First-principles data

1. hydroxylated anatase TiO2(001), with 4.7 terminal OH per nm², reaction O-H* + O-Ti(NEt2)3* → (O)2Ti(NEt2)2* + HNEt2 (later ligand exchange; following O-H* + Ti(NEt2)4 → O-Ti(NEt2)3* + HNEt2; the grafted Ti is bonded to one O of the surface), 1.28 nm² cell: rev-vdW-DF2//r²SCAN+rVV10 (remark: r2SCAN+rVV10 missed its lab check on barriers; may be largely strain; the forward barrier counts from a state in which a bond has already changed) activation barrier (from an intermediate) 0.23 eV, reverse barrier (from an intermediate) 0.36 eV, overall barrier (largest rise from any state to a later one, desorption included) 0.35 eV
2. bare RuO2(110), reaction H2 → H* + H* (dissociative adsorption), 1.18 nm² cell: RPBE//r²SCAN+rVV10 (remark: r2SCAN+rVV10 missed its lab check on barriers; its electronic state is in doubt; r2SCAN+rVV10's magnetism here may be an artefact) activation barrier (from the adsorbed state) 0.40 eV, transition-state energy (relative to the separated reactants) 0.22 eV, reverse barrier 0.88 eV
3. SH/H-terminated Ge(100)-(2×1), one SH and one H per dimer, with the SH groups all on one side of the row, etch step (*Ge)2(*GeH)Ge(SH) + HF(g) + HF(g) → (*Ge)2GeF(SH) + *GeH2 + HF(g) (HF breaking the Ge-Ge dimer bond, with a second HF as the proton's relay), the site Ge atom begins bonded to S at 2.26 Å and to Ge at 2.45, 2.46, 2.50 Å, 1.28 nm² lateral cell: HSE06-D3(BJ)//r²SCAN+rVV10 with a ωB97M-V cluster correction (remark: r2SCAN+rVV10 missed its lab check on barriers; the relay never takes the proton) activation barrier (from the adsorbed state) 1.80 eV, transition-state energy (relative to the separated reactants) 0.96 eV, reverse barrier (from the adsorbed products) 1.81 eV
4. α-cristobalite SiO2(101) with single silanols (one OH per surface Si) at 4.9 per nm², reaction O-BiCl2* + Sb(SiMe3)3 → O-BiCl(Sb(SiMe3)2)* + SiMe3Cl (ligand swap with a co-reactant; following O-H* + BiCl3 → O-BiCl2* + HCl; the grafted Bi is bonded to one O of the surface), 1.63 nm² supercell: r²SCAN+rVV10 (remark: not checked against measurements) activation barrier (from the adsorbed state) 0.93 eV, transition-state energy (relative to the separated reactants) -0.21 eV, reverse barrier (from the adsorbed products) 0.98 eV, overall barrier (largest rise from any state to a later one, desorption included) 0.93 eV
5. amorphous HfO2 with 6.7 OH per nm², reaction O-ZrCl3* + H2O → O-ZrCl2(OH)* + HCl (co-reactant's ligand exchange; following O-H* + ZrCl4 → O-ZrCl3* + HCl; the grafted Zr is bonded to one O and one OH of the surface), 1.19 nm² cell: RPBE//r²SCAN+rVV10 (remark: r2SCAN+rVV10 missed its lab check on barriers; a higher saddle may lie on the way; one patch of a glass that a learned potential made; the barrier may be largely the molecule's release from another site; the saddle may be that of another motion) activation barrier (from the adsorbed state) 0.90 eV, transition-state energy (relative to the separated reactants) 0.51 eV, reverse barrier (from the adsorbed products) 0.13 eV, overall barrier (largest rise from any state to a later one, desorption included) 0.90 eV
6. HfF4(-111), ligand transfer F* + Hacac → acac* + HF, which hands acac to a top Hf atom (originally bonded to 6 F), 1.78 nm² supercell: rev-vdW-DF2//r²SCAN+rVV10 (remark: r2SCAN+rVV10 missed its lab check on barriers) activation barrier (from the adsorbed state) 0.89 eV, transition-state energy (relative to the separated reactants) -0.53 eV, reverse barrier (from the adsorbed products) 0.55 eV
7. AlN(0001), θ(F) = 0.75 ML with respect to top Al, etch step *AlF2 + *N + HF(g) + H2O(g) → *AlF2-F + *N-H + H2O(g) (HF splitting its H-F bond over AlF2 and N, with H2O as the proton's relay), cell area 1.00 nm²: rev-vdW-DF2//r²SCAN+rVV10 (remark: not checked against measurements; a barrierless path may exist; a higher saddle may lie on the way; a lower path may exist; the polar slab has an unscreened field; the saddle covers only a later part of the step) activation barrier (from the adsorbed state) 2.35 eV, transition-state energy (relative to the separated reactants) -1.34 eV
8. LaF3(0001), ligand transfer F* + BCl3 → Cl* + BFCl2, which hands Cl to a top La atom (originally bonded to 9 F; already with 1 Cl in place of as many F), 1.33 nm² supercell: RPBE//r²SCAN+rVV10 (remark: r2SCAN+rVV10 missed its lab check on barriers; a lower path may exist; other bonds change too) activation barrier (from the adsorbed state) 0.56 eV, transition-state energy (relative to the separated reactants) 0.51 eV, reverse barrier (from the adsorbed products) 0.74 eV
9. β-Si3N4(0001) with 6.0 NH2 and 6.0 NH per nm², reaction N-Zr(NEtMe)3* + N2H4 → N-Zr(NEtMe)2(NHNH2)* + HNEtMe (co-reactant's ligand exchange; following N-H* + Zr(NEtMe)4 → N-Zr(NEtMe)3* + HNEtMe; the grafted Zr is bonded to one NH and one NH2 of the surface), 1.50 nm² cell: HSE06-D3(BJ)//r²SCAN+rVV10 with a ωB97M-V cluster correction (remark: r2SCAN+rVV10 missed its lab check on barriers) activation barrier (from the adsorbed state) 1.33 eV, transition-state energy (relative to the separated reactants) 0.55 eV, reverse barrier (from the adsorbed products) 0.34 eV
10. Cl-passivated Ge(001)-(2×1), reaction PH3(g) + Cl* → PH2* + HCl(g) (exchange with a surface group; the two bonds swap partners) at a surface Sn atom next to Ge, 2.56 nm² supercell: r²SCAN+rVV10 (remark: not checked against measurements) activation barrier (from the adsorbed state) 0.76 eV, transition-state energy (relative to the separated reactants) 0.46 eV, reverse barrier (from the adsorbed products) 0.39 eV, overall barrier (largest rise from any state to a later one, desorption included) 0.76 eV
11. (100) crystal plane of beta-phase ZrF4, as a surface, ligand transfer F* + SiCl4 → Cl* + SiFCl3, which hands Cl to a top Zr atom (originally bonded to 6 F; already with 2 Cl in place of as many F), 1.54 nm² supercell: RPBE//r²SCAN+rVV10 (remark: r2SCAN+rVV10 missed its lab check on barriers) activation barrier (from the adsorbed state) 1.95 eV, transition-state energy (relative to the separated reactants) 2.46 eV, reverse barrier (from the adsorbed products) 0.93 eV
12. bare Cu(111), reaction BH3 → BH2* + H* (dissociative adsorption), 0.88 nm² cell: r²SCAN+rVV10 (remark: this method missed its lab check on barriers) activation barrier (from the adsorbed state) 0.59 eV, transition-state energy (relative to the separated reactants) -1.11 eV, reverse barrier 0.15 eV
13. stepped Si(001)-(2×1) with rebonded SB steps, H-terminated except at the reaction site, reaction Cl* + H* → HCl(g) (recombinative desorption) at the two atoms of the upper terrace's last dimer (Si-Cl and Ge-H), 4.73 nm² supercell: HSE06-D3(BJ)//r²SCAN+rVV10 with a CCSD(T) cluster correction (remark: r2SCAN+rVV10 missed its lab check on barriers; no saddle was found) activation barrier 2.58 eV
14. bare r-SnO2(110) (r = rutile), ligand transfer O* + MoF6 → O-MoF5* + F*, which hands F to a top Sn atom (originally bonded to 5 O), 1.29 nm² supercell: rev-vdW-DF2//r²SCAN+rVV10 (remark: not checked against measurements; a higher saddle may lie on the way; sensitive to the slab's thickness; the saddle may be that of another motion) activation barrier (from the adsorbed state) -0.01 eV, transition-state energy (relative to the separated reactants) -1.14 eV, reverse barrier 0.47 eV, overall barrier (largest rise from any state to a later one) 0.00 eV
15. fluorine-terminated bixbyite-type In2O3(111) with a F surface density of 3.4 nm⁻², ligand transfer F* + Al(CH3)3 → CH3* + AlF(CH3)2, which hands CH3 to a top In atom (originally bonded to 3 O and 3 F; already with 2 CH3 in place of as many F; already 2.7 Å from its original site), 1.78 nm² supercell: HSE06-D3(BJ)//r²SCAN+rVV10 (remark: r2SCAN+rVV10 missed its lab check on barriers; a higher saddle may lie on the way; the reagent may bind far more strongly at the surface's O) activation barrier (from the adsorbed state) 0.88 eV
16. amorphous InGaZnO4 surface with 6.9 OH groups per square nanometer, reaction O-H* + GaCl3 → O-GaCl2* + HCl (first ligand exchange), cell area 1.16 nm²: HSE06-D3(BJ)//r²SCAN+rVV10 (remark: r2SCAN+rVV10 missed its lab check on barriers; one patch of a glass that a learned potential made) activation barrier (from the adsorbed state) 1.18 eV, transition-state energy (relative to the separated reactants) -1.06 eV, reverse barrier (from an intermediate) 0.33 eV, overall barrier (largest rise from any state to a later one, desorption included) 1.32 eV
17. InN(11-20) clean surface, reaction Ga(C2H5)3(g) → Ga(C2H5)2* + C2H5* (dissociative adsorption; Ga(C2H5)2 goes to the N atom and C2H5 to the In atom) at two bonded surface atoms (bare In and bare N), 1.40 nm² supercell: HSE06-D3(BJ)//r²SCAN+rVV10 (remark: r2SCAN+rVV10 missed its lab check on barriers) activation barrier (from the adsorbed state) 0.27 eV, transition-state energy (relative to the separated reactants) -2.26 eV, reverse barrier 0.39 eV
18. fluorinated β-Ga2O3(010) with 11.6 F/nm², ligand transfer F* + B(OCH3)3 → OCH3* + BF(OCH3)2, which hands OCH3 to a top Ga atom (originally bonded to 3 F and 2 O), 1.37 nm² supercell: ωB97M-V//r²SCAN+rVV10 (remark: r2SCAN+rVV10 missed its lab check on barriers; a higher saddle may lie on the way; a lower path may exist; the saddle may be that of another motion; the surface is metastable, as it has a lower form) activation barrier (from the adsorbed state) 1.68 eV, transition-state energy (relative to the separated reactants) -0.39 eV, reverse barrier (from the adsorbed products) 0.11 eV, overall barrier (largest rise from any state to a later one, desorption included) 1.91 eV
19. otherwise hydrogen-covered 4H-SiC(11-20), reaction H(g) + CH3* → CH4(g) (abstraction by a radical) at a surface Si atom, neighbouring C atom carrying H, lateral cell area 1.07 nm²: HSE06-D3(BJ)//r²SCAN+rVV10 (remark: r2SCAN+rVV10 missed its lab check on barriers) activation barrier (from the adsorbed state) 0.91 eV, transition-state energy (relative to the separated reactants) 0.90 eV, reverse barrier (from the adsorbed products) 1.96 eV, overall barrier (largest rise from any state to a later one, desorption included) 0.91 eV
20. diamond(100)-(2×1):F, one F on each dimer atom, etch step F(g) → F (on the site's own C), with the surface's C-C parted (the first reaction of F• near the C-C back bond of (*C)2(*CF)CF), 1.01 nm² supercell: r²SCAN+rVV10 (remark: this method missed its lab check on barriers; another bond may react more easily; semilocal DFT tends to lower or remove radicals' barriers) activation barrier (from the adsorbed state) 2.26 eV, transition-state energy (relative to the separated reactants) 2.15 eV, reverse barrier 1.10 eV
21. amorphous Al2O3 surface with an F coverage of 7.2 nm⁻², ligand transfer F* + AlCl2(CH3) → Cl* + AlFCl(CH3), which hands Cl to a top Al atom (originally bonded to 2 O and 2 F), 1.11 nm² supercell: rev-vdW-DF2//r²SCAN+rVV10 (remark: r2SCAN+rVV10 missed its lab check on barriers; a higher saddle may lie on the way; one patch of a glass that a learned potential made; the surface is metastable, as it has a lower form) activation barrier (from the adsorbed state) 0.57 eV, transition-state energy (relative to the separated reactants) -1.08 eV, reverse barrier (from the adsorbed products) 0.17 eV, overall barrier (largest rise from any state to a later one, desorption included) 1.64 eV
22. borophosphosilicate glass with three B and two P to 14 Si (modelled as Si28B6P4O75), reaction Si-O + HBr → Si-Br + H-O of one molecule with one Si-O bond, at the bond with the lowest transition state found: r²SCAN+rVV10 (remark: barely checked against measurements; the glass is a bond-switching model; probably about 0.2 eV too low, to judge by coupled cluster on molecules; a higher saddle may lie on the way) activation barrier (from the molecule's lowest state beside the bond) 1.05 eV
23. unpassivated Pt(111) surface, reaction O2 → O* + O* (dissociative adsorption), 1.07 nm² supercell: rev-vdW-DF2//r²SCAN+rVV10 (remark: r2SCAN+rVV10 missed its lab check on barriers; its electronic state is in doubt) activation barrier (from the adsorbed state) 0.37 eV, transition-state energy (relative to the separated reactants) -0.35 eV, reverse barrier 0.38 eV, overall barrier (largest rise from any state to a later one) 0.37 eV
24. otherwise H-covered Si(001)-2×1, reaction GeH3SiH3(g) → GeH2SiH3* + H* (dissociative adsorption) at the two atoms of one dimer (bare Si and bare Si), 2.36 nm² cell: rev-vdW-DF2//r²SCAN+rVV10 (remark: r2SCAN+rVV10 missed its lab check on barriers) activation barrier (from the adsorbed state) 0.23 eV, transition-state energy (relative to the separated reactants) -0.27 eV, reverse barrier 2.22 eV, overall barrier (largest rise from any state to a later one) 0.23 eV
25. ZnSnO3 (amorphous), reaction Sn-O + H2O → Sn-OH + H-O of one molecule with one Sn-O bond, site: one bond selected for low TS energy, length: 2.02 Å, attacked Sn neighbours: 5 O, leaving O neighbours: 1 Zn + 2 Sn, angles to the bond at O: 117°, 141°: PBE0-D3(BJ) on r²SCAN+rVV10 geometries (remark: barely checked against measurements; a learned potential made the glass; other bonds change too; probably about 0.2 eV too low, to judge by coupled cluster on molecules; the search is unsure in glasses with a metal; includes the molecule's move from another atom, where it may react more easily) activation barrier (from the molecule's lowest state beside the bond) 0.39 eV